wurtzite aluminium nitride [P63mc], Re-for-Al substitution, charge -1, spin 5/2, about C3v symmetry / DD-PBE0 on HSE06 geometries / total spin-up minus spin-down population of the Al atoms 0.50 electrons / total spin-up minus spin-down population of the N atoms 1.06 electrons / total spin-up minus spin-down population of the Re atoms 3.43 electrons
alpha-aluminum(III) oxide [R-3c], Ge-Ge pair (Ge_Al–Ge_Al), charge -1, spin 1/2, about C1 symmetry / hybrid DFT (HSE06) (remark: this charge is never the stable one) / total spin-up minus spin-down population of the Al atoms 0.01 electrons / total spin-up minus spin-down population of the Ge atoms 0.41 electrons / total spin-up minus spin-down population of the O atoms 0.58 electrons
ordered Hf0.5Zr0.5O2 [Pc], F-Al pair (F_O–Al_Hf), polar orthorhombic phase, Hf and Zr in alternate (001) planes, charge +1, spin 1/2, on the O site with 2 Hf and 1 Zr at a mean 2.11 Å, about C1 symmetry / PBEsol on HSE06 geometries (remark: a lower, rearranged state exists) / total spin-up minus spin-down population of the Al atoms -0.01 electrons / total spin-up minus spin-down population of the F atoms 0.01 electrons / total spin-up minus spin-down population of the Hf atoms -0.01 electrons / total spin-up minus spin-down population of the O atoms 1.03 electrons / total spin-up minus spin-down population of the Zr atoms -0.02 electrons